Computed values

Si, iridium at an interstitial site, total magnetic moment 0 μB for q = +1 and 1 μB for q = 0; DD-r²SCAN (remark: the spin is unsure; from an extrapolated curve; such barriers missed their lab check, and real ones can be far lower); classical activation energy for hole capture at charge 0, from the CC diagram 0.06 eV
SiH(SiH3)2-GeH3 cluster model of SiGe at the second transition state of silicon–germanium bond scission by OH⁻ in aqueous medium, 3 further explicit waters, etchant at 1 mol/L, associative path; at this point: Si-Ge breaks; B3LYP-D4/C-PCM; d(Si–Ge) for the bond to the leaving group 2.762 Å; magnitude of the imaginary wavenumber 97 cm^-1